DFT results

Crystal, Symmetry, Method, Result
ordered Cd0.5Zn0.5O, #115, r²SCAN, highest phonon frequency 522 cm-1; mean phonon frequency 284 cm-1; Debye temperature of the mean phonon frequency 545 K; widest phonon gap 113 cm-1; zero point energy 52.9 meV/atom; isochoric specific heat at 298 K 0.394 J/(g K)
Ba2RhTeO6, #166, r²SCAN, highest phonon frequency 682 cm-1; highest longitudinal phonon frequency at gamma 682 cm-1
magnesium molybdenum oxide MgMoO4, #63, r²SCAN, highest phonon frequency 1010 cm-1; highest longitudinal phonon frequency at gamma 1010 cm-1; mean phonon frequency 405 cm-1; Debye temperature of the mean phonon frequency 777 K; widest phonon gap 266 cm-1; zero point energy 75.3 meV/atom
Gd2GeB2O8, Pbcn, r²SCAN, highest phonon frequency 1150 cm-1; mean phonon frequency 489 cm-1; Debye temperature of the mean phonon frequency 938 K; widest phonon gap 35 cm-1; zero point energy 90.9 meV/atom; isochoric specific heat at 298 K 0.388 J/(g K)